Simulation summary

Task: estimate the r²SCAN result for O vacancy decorated with 2 H atoms near the (001) interface of monoclinic HfO2 on amorphous SiO2 (z = 0.7 Å into m-HfO2, with z = 0 at interface 1) (remark: one site in one model; the passivant doesn't stay bonded at the defect; a nearby site is lower; a lower state of another sort isn't counted; its depth differs with its charge; not checked against measurements).
Answer: binding energy (positive if bound) relative to 2 separate atoms of interstitial H 4.7 Å into the monoclinic HfO2 (Fermi level at the VBM of monoclinic HfO2) -0.33 eV